Calculated properties

When the reaction HF(g) → HF(surface, split or whole) on initially bare Si0.5Ge0.5(100), with buckled dimers (p(2×2)), after adsorbing 6.5 HF per nm² (1.23 nm² cell) is calculated with r²SCAN+rVV10 (remark: this method missed its lab check on metals; a rebuilt layer, which a real surface needn't reach; one random arrangement of the alloy), the ΔE$_r$ averaged over coverage from 0 to this value is -2.15 eV and the average ΔE of reaction over the coverage range from 4.9 per nm² to the present coverage is -1.41 eV.
We ran r2SCAN on the (31-40) 180° domain wall in wurtzite ZnS (IDB* with kinks 3.5 u.c. apart, migration step = shift of the existing kinks, +2% biaxial strain ⊥ c) (remark: not checked against measurements) and found that its E$_{DW}$ is 145.4 mJ/m², its domain-wall migration barrier per unit area is 56.1 mJ/m² and its ΔP between the adjacent domains is 121.1 μC cm⁻².
When the etch step (*Si)(*SiH)SiF2 + HF(g) + HF(g) → (*SiH)SiF3 + *SiH + HF(g) (HF breaking the Si-Si back bond, with a second HF as the proton's relay; once the site has reacted with 1 HF) on (110) surface of silicon with every outermost atom terminated by a single hydrogen atom (1.25 nm² surface cell) is calculated with r²SCAN+rVV10, the change in perpendicular dipole moment per cell from the starting surface to the end of the step (positive towards the vacuum, any evolved gas removed) is -0.17 e Å.
When Si-site Be in α-Si$_3$N$_4$ (Wyckoff position 6c, coordinated by 4 N at an average distance of 1.73 Å) is calculated with HSE06, the zero-phonon energy for electron capture at a centre of charge -1 is 4.50 eV, the E$_{rel}$ (e⁻ capture at q = -1) is 0.86 eV, the ⟨ħω⟩ (e⁻ capture, initial q = -1) is 96 meV, the lower limit of the Huang-Rhys parameter for electron capture at q = -1 is 8.9, the classical ΔE$_b$ for nonradiative electron capture at charge -1 is 3.89 eV and the peak emission energy E$_{em}$ for electron capture at charge -1 (if radiative) is 3.65 eV.
We ran r2SCAN on an In atom (bonded to 5 O; 3.46 Å from the defect) at interstitial H (charge -1; as H on metal; nearest metals In at 1.8 Å, Zn at 2.2 Å, Zn at 2.5 Å, Zn at 3.2 Å and In at 3.3 Å) in amorphous InGaZnO_x (In/Ga/Zn molar ratio 5/1/6) (remark: not checked against measurements; a learned potential made the glass; usually not the lowest form at this charge; without the cell's charged background, about 0.2 eV higher per unit of positive charge; with the core hole its sign may differ) and found that its In 1s XPS binding energy shift (initial-state approximation) referenced to the mean of all In sites in the defect-free film is -0.29 eV and its initial-state contribution to the In 1s binding energy shift, referenced to the same atom with no defect present is -0.11 eV.
When Cp/Mo(321) (surface cell area 1.67 nm²) is calculated with rev-vdW-DF2 (remark: not checked against measurements), the average formation energy per adsorbed species at 0.6 per square nanometre, relative to CH$_4$ and H$_2$ in the gas phase is 3.09 eV, the average formation energy per adsorbed species at 1.2 per square nanometre, relative to CH$_4$ and H$_2$ in the gas phase is 3.27 eV, the average formation energy per adsorbed species at 1.8 per square nanometre, relative to CH$_4$ and H$_2$ in the gas phase is 3.33 eV, the average formation energy per adsorbed species at 2.4 per square nanometre, relative to CH$_4$ and H$_2$ in the gas phase is 3.39 eV, the average formation energy per adsorbed species at 3.0 per square nanometre, relative to CH$_4$ and H$_2$ in the gas phase is 3.56 eV and the average formation energy per adsorbed species at 3.6 per square nanometre, relative to CH$_4$ and H$_2$ in the gas phase is 3.85 eV.
When the C interstitial in YSi (Cmcm, No. 63) is calculated with r2SCAN (remark: not checked against measurements), the defect formation energy relative to the lowest-energy C site at the Y-rich limit where a native defect becomes spontaneous is 0.86 eV, the defect formation energy relative to the lowest-energy C site at the Si-rich limit where a native defect becomes spontaneous is 0.00 eV and the relative formation energy of C (most stable site = 0) at chemical potentials midway between the two limits is 0.00 eV.
We ran CCSD(T)//ωB97X-D3(BJ) on the MoO$_2$(OH)⁺ + OH + 2e⁻ channel in electron ionization of gas-phase MoO$_2$(OH)$_2$ (remark: not checked against measurements; some of this molecule's thresholds have a large triples correction) and found that its thermodynamic energy threshold E$_{thr}$ at 0 K is 13.53 eV.
When GaN (P6$_3$mc, No. 186) (WZ, [10-11] tension, other σ$_{ij}$ = 0) is calculated with r2SCAN, the strain perpendicular to both the pulling direction and [-12-10] at 1% axial extension is -0.3 %, the strain perpendicular to both the pulling direction and [-12-10] at 2.5% axial extension is -0.9 %, the strain perpendicular to both the pulling direction and [-12-10] at 5% axial extension is -1.7 %, the strain perpendicular to both the pulling direction and [-12-10] at 7.5% axial extension is -2.6 %, the strain perpendicular to both the pulling direction and [-12-10] at 10% axial extension is -3.4 % and the strain perpendicular to both the pulling direction and [-12-10] at 12.5% axial extension is -4.2 %.
We ran rev-vdW-DF2 on the band of the bend of OH bonded to Al (one mode per cell) at the reacting site before the step O-H* + SiMe3(NMe2) → O-SiMe3* + HNMe2 on amorphous Al2O3 with 7.2 OH per nm² (1.1 nm² cell) (remark: not checked against measurements; one small patch, and a learned potential made the glass) and found that its surface-normal component of the infrared intensity per cell is 99 km/mol.
When a superlattice of alternating (111) layers of perovskite SrTiO$_3$ and LaScO$_3$ (1 and 1 cation planes in turn, stress-free, space group Pc, pseudocubic axes a ≤ b ≤ c) is calculated with r²SCAN+rVV10 (remark: not checked against measurements), the length of lattice vector a is 3.962 Å, the b-axis lattice constant is 3.972 Å, the c lattice parameter is 3.972 Å, the cell volume per formula unit is 62.52 Å3, the average cation–anion–cation bond angle between linked octahedra is 157.7 degrees and the maximum deviation from 90° of the angles between lattice vectors is 0.2 degrees.
We ran ωB97M-V/SMD//B3LYP-D4 on aqueous-phase oxidation by the HO$_2$⁻ anion of the Si–H bond in SiGe modeled as a Si(GeH$_3$)$_3$–H cluster (3 extra explicit H2O, [etchant] = 1 M, multistep oxidation pathway) (remark: this method missed its lab check; probably too high, as this functional overestimates saddles with a long O-O bond) and found that its free energy of activation ΔG$_{act}$ (25 °C, max. rise from reactants or any prior minimum) is 94.2 kJ mol⁻¹, its per-bond log10 TST rate (rate in s⁻¹) for 1 M etchant at T = 25 °C is -3.7 and its common logarithm of the per-bond second-order rate constant k$_2$ in L mol⁻¹ s⁻¹ (Eyring theory, 25 °C, infinite dilution) is -3.7.
When gaseous BMe2(AsH3) (name: (arsine)dimethylboron) is calculated with ωB97X-D3(BJ) (remark: the neutral has a lower form), the q$_{Hirshfeld}$(B) is -0.01 e, the Hirshfeld partial charge on each Me ligand is -0.11 e, the Hirshfeld charge on the arsine ligand is 0.23 e, the Hirshfeld N$_α$ − N$_β$ for the B atom is 0.44, the Hirshfeld spin population of each methyl group bound to the central atom is 0.08 and the Hirshfeld spin population on the arsine ligand is 0.39.
When a parallel bilayer of WS2 on MoS2 midway between AbA BcB and AbA CaC stacking (planes listed from the bottom, A/B/C for anions, layers strained to share one in-plane unit cell, doped via symmetric top and back gates, Fermi-Dirac smearing of 300 K, atomic coordinates frozen) is calculated with rev-vdW-DF2 with spin-orbit coupling (remark: not checked against measurements), the change in electronic free energy on switching from AbA BcB stacking at a fixed doping of 3×10¹³ holes per square centimetre is 16.35 meV per unit cell, the change in electronic free energy on switching from AbA BcB stacking at a fixed doping of 1×10¹³ holes per square centimetre is 15.68 meV per unit cell, the change in electronic free energy on switching from AbA BcB stacking at a fixed doping of 0.3×10¹³ holes per square centimetre is 15.38 meV per unit cell, the electronic free energy relative to AbA BcB stacking with no carriers is 15.24 meV per unit cell, the electronic free energy with respect to AbA BcB stacking under electron doping of 0.3×10¹³ cm⁻² is 15.30 meV per unit cell and the electronic free energy with respect to AbA BcB stacking under electron doping of 1×10¹³ cm⁻² is 15.40 meV per unit cell.
We ran transition-state theory on PBE0-D3(BJ) on the gas-phase reaction GeCl3(NEtMe) → GeHCl3 + MeN=CHMe (remark: not checked against measurements) and found that its base-10 logarithm of the high-pressure limiting rate constant (in s⁻¹) at 200 °C is -16.2, its base-10 logarithm of the high-pressure limiting rate constant (in s⁻¹) at 300 °C is -11.1 and its base-10 logarithm of the high-pressure limiting rate constant (in s⁻¹) at 400 °C is -7.5.
When the reaction O-H* + SiMe3(NMe2) → O-SiMe3* + HNMe2 (first ligand exchange) on α-quartz SiO2(0001) with 9.7 geminal silanols per nm² (1.44 nm² surface cell) is calculated with ωB97M-V//r²SCAN+rVV10 (remark: r2SCAN+rVV10 missed its lab check on barriers), the energy barrier measured from the adsorbed state is 0.28 eV, the transition-state energy relative to the separated reactants is -0.41 eV, the reverse barrier from the adsorbed products is 0.80 eV and the E$_a$,overall incl. desorption (largest energy increase from any state to a later one) is 0.35 eV.
We ran r²SCAN+rVV10 on the (201) surface of antipolar orthorhombic (Pbca) ZrO2 (long axis a, with water at a chemical potential of -1.0 eV from a free molecule's energy at 0 K, lowest termination found) (remark: this method missed its lab check) and found that its surface energy is 1.28 J/m².
When 2H-MoSe$_2$ (monolayer, free-standing), defect: NH$_2$_Se is calculated with rev-vdW-DF2 (remark: a lower bound, as the guest's own compounds aren't counted; not checked against measurements), the formation energy for q = 0, Mo-rich, with μ_N set by N$_2$ gas and μ_H by H$_2$ gas is 0.33 eV and the formation energy for q = 0, Se-rich, with μ_N set by N$_2$ gas and μ_H by H$_2$ gas is 1.26 eV.
When lanthanum-doped wurtzite GaN (33.3% of cation sites) ((0001) film, ε$_{xx}$ = ε$_{yy}$ = -1%, single SQS cell (Ga$_{32}$La$_{16}$N$_{48}$)) is calculated with PBEsol (remark: not checked against measurements), the thickness-extensional coupling factor squared, k_t² is 1.2 %.
We ran transition-state theory on r²SCAN+rVV10 (no better than guessing on published processes) on the initial uptake of bis(cyclopentadienyl)dimethylhafnium after the inhibitor 3-hexyne (100 Pa; a layer with a one-molecule gap in each cell wherever it stays) on bare W(110) against amorphous Si$_3$N$_4$ having 4.3 NH$_2$ and 4.3 NH sites per nm² (p$_{precursor}$ = 10 Pa) (remark: this method missed its lab check on sticking probabilities; first steps on ideal surfaces, not a film's selectivity; one patch of a glass that a learned potential made; the limits are for a further step that takes 1 s or no time; the slab has a lower form; this approach missed its lab check on selectivity; uptake on W(110) is rough) and found that its lower limit of log10 of the uptake-rate ratio W(110)/Si$_3$N$_4$ at 350 °C is -14.9 and its upper estimate of log10 of the uptake rate on W(110) relative to Si$_3$N$_4$ at 350 °C is -13.9.
We ran CCSD(T)//PBE0-D3(BJ) on the gas-phase reaction MoO2(NEt2)2 → MoO2(NEt2) + NEt2 (remark: not checked against measurements) and found that its reaction enthalpy for bond cleavage at 298 K is 331.3 kJ mol⁻¹.
We ran optB88-vdW//rev-vdW-DF2 on loss of one F atom from adsorbed TiF$_4$ to the surface, forming TiF$_3$* and F*, on Al-terminated Al$_3$Ti(110) (remark: this method puts whole depositions too far uphill) and found that its energy change of the surface reaction, each species adsorbed on its own is 0.85 eV.
We ran PBEsol ΔSCF on r²SCAN+rVV10 geometries on a surface Ru atom (bonded to O and 9 Ru, and to I of the adsorbate; 1.1 Å below the adsorbate-free surface's top heavy atom; one of 4 alike) beside reacted SiI4 (split into ISi (on O and Ru) and 3 × I (on Ru)) on 0.25 ML O(hcp)/Ru(0001)-(2×2) (at a coverage of 0.99/nm²) (remark: its lab check passed, but had no case like this; other products may be lower) and found that its ruthenium 3d5/2 electron binding energy below the Fermi level after calibration against a single experimental peak is 280.03 eV and its XPS chemical shift of Ru 3d5/2 from the substrate component is 0.04 eV.
When the aqueous cleavage of the Si-O bond of Si(CH3)3-OSi(OH)3 (a cluster model of a silylated oxide or low-k film) by water (helped by H2PO4⁻) (direct mechanism with no adduct intermediate, 3 additional explicit waters, etchant concentration 1 mol/L) is calculated with LC-ωPBE-D3(BJ)/SMD//B3LYP-D4 (remark: this method missed its lab check; the change with temperature is unreliable), the per-bond log10 TST rate (rate in s⁻¹) for 1 M etchant at T = 80 °C is -4.5 and the per-bond log10 TST rate (rate in s⁻¹) for 1 M etchant at T = 160 °C is -3.2.